First-principles data

Zn2In4SeS7 in Pm / rev-vdW-DF2 / energy of mixing from ZnIn2S4 and ZnIn2Se4 in the R3m structure -2.225 meV/atom